At the r2SCAN with HSE06 band edges level, F replacing O in Ba2ZrTiO6 in Fm-3m (remark: further charges may be stable) shows a FWHM at 300 K of the luminescence from hole capture by a centre of charge 0 of 0.64 eV.
According to r2SCAN+rVV10, a neutral Br vacancy in CoSc7Br12 in R-3 (Wyckoff site 18f, x = 0.02, y = 0.59, z = 0.66, Br-rich chemical potential) has an E_f of 3.73 eV.
At the r2SCAN with HSE06 band edges level, Al on Zn's site in Zn2SeS in P3m1 (site 1b at 1/3 2/3 0.48, in the growth that favours it most) shows a defect formation energy of the +1 charge state for EF at the valence band edge of -1.47 eV and a defect formation energy of the 0 charge state for EF at the valence band edge of 1.16 eV.
At the DFT-r2SCAN level, Sc2TiRh5B2 (311) in P4/mbm (outermost layer a half layer of Rh, subsurface ScRhB) shows a γ_surf of 2.21 J/m².
At the DFT-r2SCAN level, the (100) surface of PrO in Fm-3m (ending in PrO over PrO) shows a γ_surf of 0.86 J/m².
According to DFT-r2SCAN, YbSe2 in P4/nmm has a distance between nearest selenium atoms of 2.81 Å and a minimum ytterbium–selenium bond distance d_min of 2.89 Å.
According to r2SCAN with HSE06 band edges, H at an interstitial site in SrAl2O4 in P21 has a (+1/-1) thermodynamic transition level above the valence band edge of 4.08 eV and a (+1/-1) thermodynamic transition level below the conduction band edge of 1.87 eV.
At the DFT-r2SCAN level, the (100) surface of LaBO3 in Pnma (ending in BO3 over 2 La, from the bulk band edges) shows an electron affinity χ of 1.01 eV.
According to DFT-r2SCAN, the (100) surface of Fe2VSi in Fm-3m (ending in half a plane of Fe over VSi) has a μ_loc (topmost Fe atoms) of 2.69 μB.
At the DFT-HSE06 level, the complex formed by a N-on-B antisite and a B-on-N antisite in h-BN in P63/mmc shows a net spin moment at charge +1 of 1 μB, a net spin moment at charge 0 of 0 μB and a net spin moment at charge -2 of 0 μB.
At the DD-RSH-CAM level, a Ga-on-Sr antisite in SrGa2O4 in P21/c (Wyck. 4e, frac. coords [0.46, 0.74, 0.15]) shows a (+1/0) thermodynamic transition level above the valence band edge of 4.86 eV, a donor ionization energy (+1/0) of 2.08 eV, an acceptor ionization energy (0/-1) of 5.16 eV and a (0/-1) thermodynamic transition level below the conduction band edge of 1.78 eV.
At the r2SCAN+U level, a neutral Mn vacancy in mullite-type YMn2O5 (Mn-rich environment, lattice site 4h, frac. coords 0.09 0.65 0.5) shows an E_f of 8.26 eV.
According to DFT-HSE06, y-Y2Si2O7 (12-1) (outermost layer 2 O, subsurface 2 O and O, from the bulk band edges) has an E_vac − E_VBM of 8.89 eV.
According to DFT-HSE06, a C vacancy in C18H15CrNO3 in P-1 (2i position, fractional coordinates 0.01, 0.17, 0.91) has an acceptor ionization energy (0/-1) of 3.49 eV, a (0/-1) thermodynamic transition level below the conduction band edge of 0.49 eV, a (-1/-2) thermodynamic transition level above the valence band edge of 3.60 eV and a (-1/-2) thermodynamic transition level below the conduction band edge of 0.37 eV.
According to r2SCAN+rVV10 with HSE06 band edges, a Th vacancy in ThNBr in P4/nmm has a zero-phonon transition energy for hole capture by the q = 0 defect of 2.03 eV, a reorganisation energy λ for hole capture by a centre of charge 0 of 1.02 eV, an average phonon energy ⟨ħω⟩ for hole trapping at a defect of charge 0 of 104 meV, a classical energy barrier for hole capture by multiphonon emission at charge 0 of 0.25 eV, a luminescence peak if a centre of charge 0 captures a hole radiatively of 1.01 eV and a FWHM at 300 K of the luminescence from hole capture by a centre of charge 0 of 0.78 eV.
At the DFT-r2SCAN level, the complex formed by Si replacing Al and Ge replacing Al in α-Al2O3 shows a lowest energy found relative to the nearest-neighbour configuration for defects 3.85 Å apart in charge state +2 of -0.08 eV.
At the r2SCAN with HSE06 band edges level, Mg replacing Ga in Cu2Ga2SeS3 in C2 shows an acceptor ionization energy (0/-1) of 0.07 eV and a (0/-1) thermodynamic transition level below the conduction band edge of 1.86 eV.
At the DFT-r2SCAN level, the complex formed by a Si-on-N antisite and Ge replacing Si in beta-Si3N4 in P63/m (remark: some electrons of Ge_Si–Si_N(-3) may be the host's own; Ge_Si–Si_N can rearrange into a lower defect) shows a (-1/-3) thermodynamic transition level above the valence band edge of 4.82 eV.
According to DFT-r2SCAN, a neutral Y vacancy in Y3WB7 in Cmcm (site 4c at 0 0.24 0.25, Y-rich) has an E_f of 4.81 eV.
According to DFT-r2SCAN, a disordered solid solution of Ti3Al0.75Ge0.25C2 in P63/mmc has a formation energy per atom of -0.90 eV/atom.
According to DFT-r2SCAN, perovskite LaPdO3 (010) (outermost layer LaO, subsurface O) has an E_vac − EF of 2.25 eV.
According to r2SCAN on a learned potential's paths, vacancy-mediated N self-diffusion in Ga3AlN4 in Cm (ion charge: -3, path: the easiest) has a migration barrier of 2.69 eV.
According to r2SCAN with HSE06 band edges, a Mg vacancy in AgMg2InS4 in I-42m (remark: further charges may be stable) has a ZPL energy for electron capture by the -1 charge state of 1.23 eV, a lattice reorganization energy λ (e⁻ capture, initial q = -1) of 0.34 eV, a mean energy of the phonons coupled to electron capture by a center of charge -1 of 33 meV, a Huang–Rhys factor (lower bound) for electron capture in the -1 charge state of 10.4, a classical CC-diagram barrier to nonradiative electron trapping by a defect of charge -1 of 0.58 eV and a PL band maximum ħω_max for radiative capture of a CBM electron in charge state -1 of 0.89 eV.
According to r2SCAN with HSE06 band edges, an As self-interstitial in As2O5 in P212121 (at the chemical potentials of the host's decomposition phases) has a defect formation energy of the +3 charge state for EF at the valence band edge of -3.85 eV, a defect formation energy of the +1 charge state for EF at the valence band edge of 1.10 eV and a defect formation energy of the 0 charge state for EF at the valence band edge of 4.79 eV.